Compound  Case  Functional  Remark  E_(N−1) + E1 − EN (adsorbed clusters and isolated adatom) [eV]
cluster of 6 Ru atoms on α-cristobalite SiO2(101) with 4.9 surface F per nm²  putative global minimum, unreacted with the surface  r²SCAN+rVV10  this method missed its lab check; rests on an intact structure that is metastable against reacting with the surface; the program warned about an electronic state  4.01